At the LDA level, As2CoU (P4/nmm, no. 129) shows a density of states within about 0.4 eV of the Fermi level of 1.803 states/eV per atom, a spin polarisation near the Fermi level of 36.30 % and a largest spin moment on one atom of 0.863 μB. At the AM05 level, a neutral Si vacancy in CaPt3Si (I4mm, no. 107) (cell size N_atoms = 25) shows a density of states within about 0.4 eV of the Fermi level of 0.321 states/eV per atom. At the r²SCAN level, Se substituting for I in La5Sn3I (P63/mcm) (1 in 4) shows a density of states within about 0.4 eV of the Fermi level of 0.763 states/eV per atom. According to HSE06, a Si substitutional on Ge in Co3Ga2Ge (Cmmm, no. 65) (1 out of 4) has a density of states within about 0.4 eV of the Fermi level of 0.267 states/eV per atom, a spin polarisation near the Fermi level of -11.18 %, a net spin moment of the cell of 10.03 μB and a largest spin moment on one atom of 1.046 μB. At the vdW-DF2 level, a Hf substitutional on Zr (site 1 of 3) in C5NbZr5 (C2/m, no. 12) (1 out of 15) shows a density of states within about 0.4 eV of the Fermi level of 0.346 states/eV per atom. At the HSE06 level, Ba2FeO6Sr (I4/m, no. 87) shows a density of states within about 0.4 eV of the Fermi level of 0.167 states/eV per atom, a spin polarisation near the Fermi level of -73.07 % and a largest spin moment on one atom of 2.656 μB. At the LDA level, Cl2IV (Cmcm, no. 63) shows a density of states within about 0.4 eV of the Fermi level of 0.701 states/eV per atom, a spin polarisation near the Fermi level of 74.84 % and a largest spin moment on one atom of 1.471 μB. At the r²SCAN level, a W substitutional on Zr in InNZr2 MAX phase (with 25% tungsten) shows a density of states within about 0.4 eV of the Fermi level of 0.461 states/eV per atom. According to r²SCAN, a neutral N interstitial in SrMg2Zn2 (I4/mmm) (25-atom cell) has a density of states within about 0.4 eV of the Fermi level of 0.534 states/eV per atom. At the HSE06 level, CHf2Mg (R-3m, no. 166) shows a density of states within about 0.4 eV of the Fermi level of 0.345 states/eV per atom. According to WC, an Y substitutional on Ba in Ba4BiSe2 (I4_1/amd, no. 141) (1 out of 16) has a density of states within about 0.4 eV of the Fermi level of 0.664 states/eV per atom. At the HSE06 level, Pt substituting for Pd in Ir2PdZn4 (I4/mmm) (1 in 4) shows a density of states within about 0.4 eV of the Fermi level of 0.153 states/eV per atom. At the HSE06 level, GeLa3N (C2/m, no. 12) shows a density of states within about 0.4 eV of the Fermi level of 0.605 states/eV per atom. According to SG4, L12 Rh3Ti has a density of states within about 0.4 eV of the Fermi level of 0.893 states/eV per atom. According to PBEsol, the (100) surface of As2Rh2Sr (P2_1/c, no. 14) (film 8.4 angstroms in thickness) has a density of states within about 0.4 eV of the Fermi level of 0.446 states/eV per atom. According to SCAN+rVV10, a Bi substitutional on Pt (site 2 of 2) in Pt3Te8V (P-3m1, no. 164) (1 out of 9) has a density of states within about 0.4 eV of the Fermi level of 0.491 states/eV per atom, a spin polarisation near the Fermi level of 36.16 %, a net spin moment of the cell of 5.174 μB and a largest spin moment on one atom of 2.186 μB. At the r²SCAN+SOC level, a neutral interstitial C atom in AgCu9 (Cmmm, no. 65) (cell size N_atoms = 50) shows a density of states within about 0.4 eV of the Fermi level of 0.282 states/eV per atom. According to r²SCAN, a neutral Pd vacancy (site 4 of 4) in Pd9Ti2V (P4/mmm, no. 123) (cell size N_atoms = 48) has a density of states within about 0.4 eV of the Fermi level of 0.437 states/eV per atom and a spin polarisation near the Fermi level of 42.02 %. At the PBEsol level, a neutral interstitial H atom in IrNaO6Pb2 (R3, no. 146) (cell size N_atoms = 40) shows a density of states within about 0.4 eV of the Fermi level of 0.374 states/eV per atom. At the PBEsol level, Al6CaPd4 (P-6m2, no. 187) shows a density of states within about 0.4 eV of the Fermi level of 0.356 states/eV per atom. According to HSE06, ZrNi4Ag (F-43m) has a density of states within about 0.4 eV of the Fermi level of 0.416 states/eV per atom. At the HSE06 level, Zr substituting for Y in CaYRh4Ge4 (P4/mmm) (1 in 4) shows a density of states within about 0.4 eV of the Fermi level of 0.292 states/eV per atom. At the r²SCAN level, Fe substituting for Ni in CoNiCuAl3 (P4mm) (1 in 4) shows a density of states within about 0.4 eV of the Fermi level of 0.311 states/eV per atom and a spin polarisation near the Fermi level of 8.66 %. According to HSEsol, Sc2AgZn (P4/mmm) has a density of states within about 0.4 eV of the Fermi level of 0.526 states/eV per atom. According to r²SCAN, Co2Ni2Sn6Y (Fmm2, no. 42) has a density of states within about 0.4 eV of the Fermi level of 0.547 states/eV per atom and an energy of mixing from YCo4Sn6 and YNi4Sn6 in the I-42m structure of 1.264 meV/atom. At the BEEF-vdW level, SnGe3Si9C (Cm) shows a density of states within about 0.4 eV of the Fermi level of 0.071 states/eV per atom. At the PBEsol level, Co3Fe6NiPt2 (P4mm, no. 99) shows a density of states within about 0.4 eV of the Fermi level of 0.918 states/eV per atom, a spin polarisation near the Fermi level of -51.70 % and a largest spin moment on one atom of 2.881 μB. At the BEEF-vdW level, Ga3S4 (I4_1/amd, no. 141) shows a density of states within about 0.4 eV of the Fermi level of 0.273 states/eV per atom. According to HSE06, neutral Ti on the Ir site in Al6CuIrTi (P4mm, no. 99) (cell size N_atoms = 36) has a density of states within about 0.4 eV of the Fermi level of 0.356 states/eV per atom. According to PBEsol, V3W5 (P4/mmm) has a density of states within about 0.4 eV of the Fermi level of 0.587 states/eV per atom. According to PBEsol, a Sn substitutional on Al in Al2Co2Ti (I4/mmm, no. 139) (1 out of 10) has a density of states within about 0.4 eV of the Fermi level of 0.937 states/eV per atom, a spin polarisation near the Fermi level of -29.65 %, a net spin moment of the cell of 13.21 μB and a largest spin moment on one atom of 1.349 μB. According to LDA, a neutral C vacancy (site 1 of 3) in monoclinic V6C5 (C2/m) (33-atom cell) has a density of states within about 0.4 eV of the Fermi level of 0.517 states/eV per atom.